Computed values

At the r2SCAN+rVV10 level, SnVS2 in P-6m2 shows an energy of formation of -0.87 eV per atom.
At the r2SCAN meta-GGA level, Nb4AlC3 MAX phase shows an energy of formation of -0.65 eV per atom.
At the r2SCAN meta-GGA level, CsInSn2Te6 in P1 shows an energy of formation of -0.50 eV per atom.
At the r2SCAN meta-GGA level, Ir2ZnAl in Fm-3m shows an energy of formation of -0.68 eV per atom.
At the r2SCAN meta-GGA level, CdTlPbSb in P4/nmm shows an energy of formation of 0.04 eV per atom.
According to r2SCAN+D4, GaAsH2Cl2 in Imm2 has an energy of formation of -0.65 eV per atom.
At the r2SCAN+rVV10 level, RaNiO2 in Cmcm shows an energy of formation of -2.02 eV per atom.
According to r2SCAN meta-GGA, Li2MgZn in F-43m has an energy of formation of -0.12 eV per atom.
According to r2SCAN meta-GGA, Sc2Zr2MoTc7 in Pmmm has an energy of formation of -0.22 eV per atom.
At the DFT (PBEsol) level, Lu5YNiCu3 in P4mm shows an energy of formation of -0.23 eV per atom.
According to r2SCAN meta-GGA, Li2SiF6 in P321 has an energy of formation of -3.39 eV per atom. Measurements on Li2SiF6 (P321) find a formation enthalpy of -704.4 kcal/mol (298 K).
At the r2SCAN meta-GGA level, NaScTi2O6 in Pc shows an energy of formation of -3.27 eV per atom.
At the optB86b-vdW level, GeIBr in Pmmn shows an energy of formation of -0.42 eV per atom.
According to r2SCAN+rVV10, Li2Ca5Hf10N16 in R-3m has an energy of formation of -1.85 eV per atom.
According to r2SCAN meta-GGA, Li2LaSb in Fm-3m has an energy of formation of -0.60 eV per atom.
According to r2SCAN meta-GGA, Y2MgTlPb2 in Immm has an energy of formation of -0.49 eV per atom.
According to rev-vdW-DF2, Tl2BrF in R-3m has an energy of formation of -1.28 eV per atom.
At the r2SCAN+rVV10 level, Hg5As2I4 in P21 shows an energy of formation of -0.23 eV per atom.
According to r2SCAN+D4, BiPSeS3 in P-1 has an energy of formation of -0.35 eV per atom.
At the DFT (PBE) level, CaY3Au4 in Im-3m shows an energy of formation of -0.86 eV per atom.
According to r2SCAN+D3, Be(NH2)2 in Ibam has an energy of formation of -0.62 eV per atom.
According to r2SCAN+rVV10, Na2PdCl6 in P-31m has an energy of formation of -1.22 eV per atom.
At the r2SCAN meta-GGA level, Na3LiBe2F8 in C2/c shows an energy of formation of -3.27 eV per atom.
According to r2SCAN meta-GGA, CdZn(CO3)2 in R-3 has an energy of formation of -1.54 eV per atom.